First-principles data

With transition-state theory on RPBE//r2SCAN+rVV10, we obtain for the reaction O-GaEt2* + H → O-GaEt(CH2CH2)* + H2 (hydrogen abstraction by a radical; following O-H* + GaEt3 → O-GaEt2* + C2H6; the grafted Ga is bonded to one O and one OH of the surface) on α-cristobalite SiO2(101) surface with 4.9 single silanol groups/nm² (1.63 nm² supercell) (remark: not checked against measurements) a log10 of the reaction rate per free site (s⁻¹) from the gas phase at 1 Torr and 100 °C of 4.7, a log10 of the reaction rate per free site (s⁻¹) from the gas phase at 1 Torr and 200 °C of 4.9, a log10 of the reaction rate per free site (s⁻¹) from the gas phase at 1 Torr and 300 °C of 5.1 and a log10 of the reaction rate per free site (s⁻¹) from the gas phase at 1 Torr and 400 °C of 5.2.